Simulation summary

Within HSE06, Ga_Ge in zinc-blende Ge0.5Si0.5 (ordered structure, -1 charge state) is found to have an isotropic on-site force constant of Ga of 11.3 eV/Å².

Within PBEsol, Ga_Al in zinc-blende AlAs (uncharged) is found to have an isotropic on-site force constant of Ga of 9.0 eV/Å².

Within PBEsol, Ga_Mg in B1 MgO (q = +1) is found to have an isotropic on-site force constant of Ga of 15.7 eV/Å².

Within r2SCAN, Ga_C in 4H-CSi (4H structure, defect on C_h with net charge +2 and 3 unpaired electrons) is found to have an on-site force constant of Ga along the softest direction of 15.7 eV/Å², a Ga self-force constant in the principal direction of intermediate stiffness of 16.1 eV/Å² and a maximum principal value of the onsite force-constant tensor Φii of the gallium atom of 16.1 eV/Å².

Ga_Zr in baddeleyite (O2Zr) (q = -1) was studied in HSE06, where its on-site force constant of Ga along the softest direction equals 9.6 eV/Å², its Ga self-force constant in the principal direction of intermediate stiffness equals 11.2 eV/Å² and its maximum principal value of the onsite force-constant tensor Φii of the gallium atom equals 15.2 eV/Å².

Within HSE06, Ga_Si in beta-N4Si3 (q = -1) (remark: its small supercell probably lowers the symmetry) is found to have an on-site force constant of Ga along the softest direction of 21.6 eV/Å², a Ga self-force constant in the principal direction of intermediate stiffness of 24.0 eV/Å² and a maximum principal value of the onsite force-constant tensor Φii of the gallium atom of 27.5 eV/Å².